DFT results

Q: What does r²SCAN give for olivine Mn2GeS4?
A: The maximum on-site magnetic moment is 4.35 μB, the magnetization is 0.00 T and the energy of the lowest non-ferromagnetic order relative to the ferromagnetic state is -64 meV per magnetic atom.
Experiment gives it an ordered moment of 4.7 μB (orthorhombic, for Mn, 4.2 K).

Task: estimate the Boltzmann equation in r2SCAN result for SrMg2P2 (No. 164).
Answer: fractional contribution of intermode tunnelling to κ_ph at room temperature from the phonon Boltzmann equation in r2SCAN 1.05 %, highest-to-lowest directional ratio of lattice thermal conductivity κ_l at room temperature obtained by solving the BTE with r2SCAN force constants 1.26, lattice thermal conductivity along the least conductive direction at room temperature (BTE, r2SCAN) 6.35 W/m-K, r2SCAN BTE mode-averaged phonon linewidth normalized by frequency at room temperature 1.10 %, κ_l,avg (300 K, phonon BTE, r2SCAN) 7.45 W/m-K and r²SCAN κ_l,avg at room temperature and grain size d = 20 nm 2.75 W/m-K

Q: What does r²SCAN give for MnPtAl (P63/mmc)?
A: The magnetization M is 1.34 μB/atom.

Q: What does r2SCAN, for the best-conducting or the mean polarisation give for ScMgMo (No. 129)?
A: The ħω_p of the lowest plasmon (most conductive polarisation or polarisation average) is 11.13 eV.

Task: estimate the Boltzmann equation in r2SCAN+rVV10 result for ZnAlBS4 (No. 82).
Answer: highest-to-lowest directional ratio of lattice thermal conductivity κ_l at room temperature obtained by solving the BTE with r2SCAN force constants 1.26, lattice thermal conductivity along the least conductive direction at room temperature (BTE, r2SCAN) 13.35 W/m-K, mean relative phonon linewidth at room temperature (dispersion-corrected r2SCAN) 1.0 % and κ_l,avg (300 K, phonon BTE, r2SCAN) 14.49 W/m-K

Task: estimate the HSE06 result for chalcopyrite CdGeAs2 (No. 122).
Answer: calculated E_gap 0.52 eV
In the lab, it shows a band gap of 0.53 eV.

Q: What does r2SCAN+rVV10 give for La3Co2TlSn6 (No. 65)?
A: The formation energy is -0.57 eV per atom.

Task: estimate the MPB, on r2SCAN with the gap of HSE06 result for Sr3CdO4 (Cmmm).
Answer: minimum wavelength for anomalous GVD in a waveguide 721 nm

Q: What does HSE06 give for NdAgO2 (No. 166)?
A: The lattice thermal conductivity along the most conductive direction at room temperature from the Boltzmann transport equation with HSE06 is 18.42 W/m-K.

Q: What does Boltzmann equation in r2SCAN, with P's mass set to 72.6 give for Ge3P4 (No. 215) (temperature: 300, mass of: P, mass: 72.6)?
A: The coherence fraction κ_C/(κ_P + κ_C) at room temperature from r2SCAN BTE calculations with one element's mass modified is 0.64 %, the four-phonon contribution to the total scattering rate of heat-carrying phonons at room temperature with one element's mass modified (BTE, r2SCAN) is 5.2 %, the phonon mean free path at 50% cumulative lattice thermal conductivity at room temperature (BTE, r2SCAN, one element's mass changed) is 88.8 nm, the a-axis lattice thermal conductivity κ_lat at room temperature with mass substitution on one element (r2SCAN, phonon BTE) is 16.93 W/m-K, the phonon thermal conductivity along the b axis at room temperature from r²SCAN Boltzmann transport calculations with the mass of one atomic species modified is 16.93 W/m-K and the c-axis lattice thermal conductivity at room temperature from the Boltzmann transport equation in r2SCAN with the atomic mass of one element altered is 16.93 W/m-K.

Q: What does HSE06 give for Bi6TiO8(PO4)2 (No. 5)?
A: The calculated E_gap is 4.01 eV.

Task: estimate the DD-RSH-CAM result for mullite-type Al5O6(BO3).
Answer: offset of the lowest direct gap above the band gap calculated with DD-RSH-CAM 0.00 eV

Task: estimate the r²SCAN result for the (101) surface of MgZn2Se3 (Cc).
Answer: γ_surf 0.46 J m-2

Task: estimate the AMSET without the carriers' screening of phonons (r2SCAN's bands fitted to HSE06's, with spin-orbit coupling) result for chalcopyrite AgAlS2.
Answer: ratio of POP to total scattering rate for electrons in the pristine crystal at T = 600 K 92 %, n-type power factor anisotropy at 600 K (AMSET, best-axis peak over worst-axis value at the same doping) 1.0, n-type PF_max at 600 K (AMSET, best axis) 4.0 μW/(cm K²), electron conductivity σ_n at 600 K (10¹⁹ electrons/cm³, AMSET) 81 S/cm and μ_n from AMSET at 600 K and 10¹⁹ electrons/cm³ 51 cm²/Vs

Q: What does r²SCAN give for TbAu2TlAs2 (No. 164)?
A: The V/N is 23.9 Å³ per atom.

Q: What does HSE06 give for Sr3Fe2O5 (Immm)?
A: The calculated minimum vertical gap between the valence and conduction bands is 2.31 eV and the calculated E_g^SOC is 2.06 eV.

Task: estimate the strained cells' levels (r2SCAN, without spin-orbit coupling) result for LuSnSbO6 (No. 149).
Answer: deformation potential Ξ of the conduction band 6.8 eV

Q: What does r²SCAN give for ZrNb2C3 (No. 164) (spin-orbit: if heavy)?
A: The ρ(300 K) for 8 nm × 8 nm wire (r2SCAN, SOC-corrected where applicable) is 41.5 μΩ·cm.

Q: What does r²SCAN give for chalcopyrite BeSnAs2 (I-42d)?
A: The calculated minimum vertical gap between the valence and conduction bands is 1.20 eV.

Task: estimate the r²SCAN result for L12 YAl3 (No. 221).
Answer: calculated E_gap 0.00 eV

Task: estimate the r²SCAN result for the (10-3) face of ordered NiGe0.75Si0.25 (No. 11) (no spin).
Answer: γ_surf 1.51 J m-2

Q: What does r2SCAN+rVV10 give for C36 MgNi2?
A: The bulk modulus K is 141 GPa.

Task: estimate the HSE06 result for Cs3ErF6 (C2/m) (remark: 4f levels left out).
Answer: calculated E_gap 8.25 eV

Q: What does r²SCAN give for Ba3Y4O9 (No. 146)?
A: The V/N is 17.0 Å³ per atom.

Task: estimate the r2SCAN+rVV10 result for the (0001) face of Ho2GeBr2 (No. 166).
Answer: γ_surf 0.11 J m-2

Task: estimate the HSEsol result for ordered CdTe0.75Se0.25 (No. 25).
Answer: calculated minimum vertical gap between the valence and conduction bands 1.31 eV, calculated E_g^SOC 1.06 eV, density 5.84 g/cm^3 and E_compound − E_competing phases 9 meV atom⁻¹

Task: estimate the r2SCAN, from the optical spectrum result for Ta3Al (No. 223).
Answer: plasma frequency ω_p of the free electrons 4.60 eV

Q: What does r2SCAN+rVV10 give for the (01-12) surface of ilmenite CdTiO3 (R-3)?
A: The γ_surf is 1.26 J m-2.

Q: What does r²SCAN give for Hf6PtC4 (No. 12)?
A: The density is 13.15 g/cm^3, the E_compound − E_competing phases is 319 meV atom⁻¹, the cohesive energy per atom is 7.50 eV per atom and the electronic DOS g(E_F) is 0.36 per eV per atom.

Task: estimate the a thermal average over PBEsol's bands (fitted to HSE06's) result for Ca2Ge3O8 (No. 12).
Answer: n-type conductivity effective mass from HSE06 bands 0.394 m₀

Q: What does r2SCAN+rVV10 give for CuHg2GaSe4 (No. 82)?
A: The shear modulus μ is 20 GPa and the Young's modulus of elasticity is 54 GPa.

Q: What does r²SCAN give for the (101) face of cherepanovite (RhAs)?
A: The vacuum work function is 5.11 eV.